First-principles data

When Cu$_2$Th$_2$O$_7$ in Fd$\bar{3}$m, #227 is calculated with r2SCAN+U, the formation energy is -2.31 eV per atom. We ran r2SCAN+rVV10 on Ge$_2$TeS$_6$ in P1, #1 and found that its formation energy is -0.19 eV per atom. We ran r2SCAN on Pr$_2$MnCoC$_2$ in P4$_2$/mcm, #132 and found that its formation energy is -0.20 eV per atom. When CuIn$_2$GeO$_6$ in Pna2$_1$, #33 is calculated with r2SCAN, the formation energy is -1.46 eV per atom. We ran r2SCAN+rVV10 on TlOsO$_3$ in R$\bar{3}$, #148 and found that its formation energy is -1.04 eV per atom. We ran HSE06 on InAl3O6 in Pnma and found that its formation energy is -2.74 eV per atom. We ran r2SCAN on orthorhombic silver hafnium iridium oxide Ag2HfIrO5 in Cmc2_1, orthorhombic and found that its formation energy is -1.56 eV per atom. We ran r2SCAN on LiMn$_2$Ga in P4/mmm, #123 and found that its formation energy is -0.11 eV per atom.